Si(CH3)2(N(C(CH3)(NCH3))(CH3)) adsorbed on Cu(111)
functional: rev-vdW-DF2
minimum adsorbate–surface N–Cu distance: 2.06 Å
minimum adsorbate–surface Si–Cu distance: 2.43 Å
longest carbon-nitrogen bond length in the adsorbate: 1.47 Å
C–C bond length in the adsorbate: 1.51 Å
length of the N–Si bond in the adsorbed state: 1.84 Å
longest silicon-carbon bond length in the adsorbate: 1.91 Å